Calculated properties

S substituting for one Ru atom in the outermost plane of stepped Ru(10-15) | r²SCAN+rVV10 on rescaled rev-vdW-DF2 geometries (remark: the same calculation in rev-vdW-DF2 missed its lab check on pure metals) | substitution energy of S for Ru (S referenced to gas-phase H2S minus H2, Ru to solid Ru): -2.21 eV | segregation energy E_seg with respect to the same type of site at a depth of 3.9 Å (negative if this site is favoured): -4.17 eV